Computed values

formula & symmetry & system & theory & remark & result \\
\hline
ordered Hf$_{0.5}$Zr$_{3.5}$PtCu & Cm & - & GAM & doubtful: it includes the strain energy of another functional's geometry & Hf$_4$PtCu–Zr$_4$PtCu mixing energy (Cmmm endmembers as reference) 2.037 meV/atom \\
Ir3 Rh2 & I4/mmm & neutral vacancy on the Ir sublattice (next to 4 Ir and 8 Rh), 25-atom supercell, Rh-rich conditions & DFT (PBEsol) & - & E$_f$ 1.79 eV \\
Mn5 Nb4 Zr1 (101) & P4/mmm & 9.0 Å thick film & HSE12s & - & calculated VBM–CBM gap 0.00 eV \\
ScAlTa2O8 & P1 & - & r2SCAN meta-GGA & - & calculated VBM–CBM gap 3.60 eV \\
Sc1 Se2 Y1 (11$\bar{2}$0) & P$\bar{3}$m1 & 9.5 Å thick film & DFT-LDA & doubtful: it includes the strain energy of another functional's geometry & surface energy γ 1.11 J m-2 \\
Ba3 Ga2 In3 & P6$_3$/mmc & neutral vacancy on the Ba sublattice (14-fold site), supercell size: 32 atoms & vdW-DF & - & density of electronic states g(E) within roughly 0.4 eV on either side of the Fermi level 0.548 states/eV per atom \\
Hf3 Ta3 V2 Zr1 & R3 & - & r2SCAN meta-GGA & - & power reflection coefficient at 589 nm 55.74 %; 589 nm refractive index 2.586; extinction coefficient k at 589 nm 3.242; 193 nm refractive index 1.356; extinction coefficient k at 193 nm 2.541 \\
ordered TiPtS$_{1.5}$Se$_{2.5}$ & Pm & neutral vacancy on the Pt sublattice (site 2 of 2), 24-atom host supercell, chemical potentials taken from the elemental phases & r2SCAN+D3(BJ)-ATM+SOC & doubtful: it includes the strain energy of another functional's geometry & E$_f$ 4.00 eV \\
Al5 La1 Ni2 (010) & Immm & 7.0 Å thick film & DFT (PBEsol) & - & WF 3.90 eV \\
ordered PbS$_{0.75}$Se$_{0.25}$ & Cmmm & - & HSE06 hybrid DFT & - & calculated largest energy gap near the Fermi level 0.771 eV; calculated gap between the highest occupied and lowest unoccupied levels 0.771 eV \\
Mg1 N2 Ti1 & R$\bar{3}$m & - & N12-SX & - & calculated lowest direct bandgap 2.568 eV \\
B4 Co4 Fe3 Ni1 & Cmm2 & Zn at the Fe position (next to 4 B, 8 Co, 1 Fe and 2 Ni), 1 of 9 replaced & r2SCAN meta-GGA & - & cell length a 4.154 angstrom; unit-cell parameter b 7.215 angstrom; c-axis length 7.063 angstrom; doped-site bond distance d$_{avg}$, averaged over the 15 nearest neighbours 2.495 angstrom; change in cell volume per atom 0.399 % \\
Sb1 Sc2 Se1 & R$\bar{3}$m & - & DFT (PBEsol) & - & Debye temperature (elastic) 342.3 K \\
La4PdAg3 & Pmm2 & neutral Ag vacancy (site 1 of 3), 32-atom cell & DFT (PBEsol) & - & density of electronic states g(E) within roughly 0.4 eV on either side of the Fermi level 1.040 states/eV per atom \\
Cu2 Ge1 & P4/nmm & neutral vacancy on the Cu sublattice (12-fold site), 24-atom supercell, Cu-rich conditions & DFT (PBEsol) & - & E$_f$ 0.75 eV \\
wurtzite GaN & P63mc & Na substituting for Ga, 1 in 18 & DFT (PBEsol) & - & M$_{tot}$ per cell 1.999 μB; largest on-site spin moment 0.247 μB \\
Si2 Ti2 V1 & P4/mbm & - & r2SCAN meta-GGA & - & density 4.658 g cm⁻³; mean nearest-neighbour distance 2.454 angstrom; cell length a 6.449 angstrom; c-axis length 3.477 angstrom; average nearest-neighbor distance around V (CN = 4) 2.532 angstrom \\
Al1 Fe1 Ga1 (110) & I4mm & 10.7 Å thick film & DFT (PBEsol) & doubtful & WF 4.51 eV \\
1T-TiS2 & P-3m1 & sheet, 2 layers & DFT-LDA & - & density of electronic states g(E) within roughly 0.2 eV on either side of the Fermi level 0.166 states/eV per atom \\
C2 Si1 Ti1 & Pmc2$_1$ & Hf at the Ti position, 1 of 8 replaced & DFT (PBEsol) & - & substitution energy E$_{sub}$ 0.10 eV \\
Ir4 Ni1 (100) & I4/m & 8.9 Å thick film & r2SCAN meta-GGA & - & density of electronic states g(E) within roughly 0.2 eV on either side of the Fermi level 1.224 states/eV per atom \\
Ga1 Mg1 Pt2 & I4/mmm & neutral vacancy on the Mg sublattice, 32-atom host supercell, chemical potentials taken from the elemental phases & rMS-RPBEl & doubtful: it includes the strain energy of another functional's geometry & E$_f$ 1.76 eV \\
Ba6Pd2Zn & P-31m & (11-20) surface, 15.7 Å film & HISS & - & WF 2.26 eV \\
ordered BaHf$_{0.5}$Zr$_{0.5}$O$_3$ & Fm$\bar{3}$m & neutral Hf self-interstitial, supercell size: 40 atoms & r2SCAN meta-GGA & - & largest host-atom relaxation distance 0.524 angstrom \\